Compound & Space group & Case & Functional & Remark & Result & measured \\
\hline
Mg2Sr & P63/mmc, hexagonal & neutral vacant Sr site, in the magnesium-rich limit, using a cell of 36 atoms & MACE-MPA-0 (machine-learned potential) & - & formation energy 1.1 eV & - \\
AlInCu2O4 & R-3m, rhombohedral & (11-20)-oriented surface, film thickness 6.1 Å & DFT-PBEsol & - & electron affinity 4.3 eV & - \\
ScAl4InN6 & C2/m & - & DFT-PBEsol & doubtful & mean electron effective mass 0.56 electron masses & - \\
In2PSb & P3m1 & (11-20) surface, 4.4 Å film & RPBE & doubtful: it includes the strain energy of another functional's geometry & surface energy 0.2 J/m² & - \\
NiFeMn2 & P4/mmm, tetragonal & (110)-oriented surface, film thickness 4.0 Å & DFT-r2SCAN & - & net magnetic moment 2.9 μB per atom & - \\
Mg2GeHfO6 & R3, rhombohedral & neutral vacant Ge site, simulation box of 40 atoms & DFT-r2SCAN & - & mean outward shift of the defect site's first shell of neighbours 0.268 Å; largest shift of a host atom 0.346 Å & - \\
ordered SnS1.5Se0.5 & R-3m, rhombohedral & Bi substitutional on Se, on 1 of 4 sublattice sites & SevenNet-l3i5+D3(BJ) (machine-learned potential) & - & substitution energy 1.2 eV & - \\
alpha-germanium telluride & R3m, rhombohedral & (11-20)-oriented surface, film thickness 10.6 Å & PBE0@PBE & - & electron affinity 3.8 eV & GeTe (R3m): electron affinity = 4.2 eV (2e+20 carriers per cm³, from Al-Al2O3-GeTe junction, tunnelling) \\